Simulation summary

| formula | space group | system | theory | result |
|---|---|---|---|---|
| Sn3Se4(001) surface | No. 12 | 12.4 Å slab | MACE-MPA-0 (machine-learned potential) | surface formation energy 0.3 J/m² |
| In4GaAlSb6 | No. 5 | substitutional silicon impurity at the indium site (Si_In) (site 2 of 4), substituted fraction x = 1/12 | DFT (LDA) | DOS within ~0.4 eV of E_F 0.416 states/eV per atom |
| SrBiSe2F | No. 129 | atomically thin sheet, number of layers: 2 | r2SCAN+D4 | ionisation energy 5.3 eV |
| Ta2NiSi2(001) surface | No. 12 | 8.0 Å slab | DFT-HSE06 | DOS within ~0.2 eV of E_F 0.322 states/eV per atom |
| AlB2-type yttrium diboride | No. 191 | - | LDA (VWN) | DOS within ~0.4 eV of E_F 0.345 states/eV per atom |
| La4HfAs5 | I4 | (100) surface, 14.1 Å film | optB88-vdW | workfunction 3.2 eV |
| TaRhCu4 | No. 216 | - | DFT-r2SCAN | heat of formation -0.2 eV per atom |
| Ru3Te8 | No. 148 | substitutional iodine impurity at the tellurium site (I_Te) (3-fold site), substituted fraction x = 1/24 | WC | computed ε(lowest unoccupied) − ε(highest occupied) 0.000 eV |
| ZnCdMnNbO6 | P1 | - | DFT-r2SCAN | total magnetic moment per atom 0.4 μB per atom |
| MgRh2Si | Fm-3m | - | DFT-PBEsol | computed VBM–CBM gap 0.0 eV |
| TiV2Se6 | - | atomically thin sheet | DFT-PBEsol | DOS within ~0.4 eV of E_F 0.512 states/eV per atom; spin polarization ratio near the Fermi energy 15.30 %; largest on-site spin moment 0.704 μB |
| LiScI4 | No. 12 | atomically thin sheet, number of layers: 2 | HSE06+D3 | average nearest-neighbor distance ⟨d_NN⟩ 2.878 Å; z_max − z_min of the atomic positions 10.46 Å; mean spacing of neighbouring layers 7.040 Å |